DFT results

Within PBEsol, wurtz-stannite Ag$_{2}$CdSiS$_{4}$ ((010)-plane biaxial strain: -1.2%) (remark: doubtful) is found to have a static ε$_{r}$ of 9.5.
KClF$_{6}$ (R$\bar{3}$) (+2.25% [11$\bar{2}$0] uniaxial strain, lateral dimensions fixed) was studied in r²SCAN, where its static ε$_{r}$ equals 12.1.
Mg2CdZnO4 (Cm) (+1% biaxial strain in the (001) plane) was studied in r²SCAN+D3(BJ)-ATM, where its static ε$_{r}$ equals 7.6.
Within PBEsol, Rb$_{2}$PdHg$_{2}$Cl$_{8}$ (C2/m) (+2.25% [010]/[001] shear strain) is found to have a static ε$_{r}$ of 8.9.
scheelite-type zirconium silicate was studied in PBEsol, where its static ε$_{r}$ equals 15.7. Experiment gives ZrSiO4 (zircon, I41/amd) a static permittivity of 12.5.
Within r²SCAN, RbBrF$_{2}$ (P6$_{3}$/mmc) is found to have a static ε$_{r}$ of 5.1.
Within PBEsol, ferroelectric lithium niobate (R3c) (+3.6% [0001]/[1$\bar{1}$00] shear strain) is found to have a static ε$_{r}$ of 37.4. In experiments on unstrained LiNbO3 (R3c), the static permittivity is 28 (single crystal, 298 K, component along modulating field).
Within PBEsol, BaYCuS$_{3}$ (Cmcm) (+2.25% [001]/[010] shear strain) (remark: doubtful) is found to have a static ε$_{r}$ of 15.0.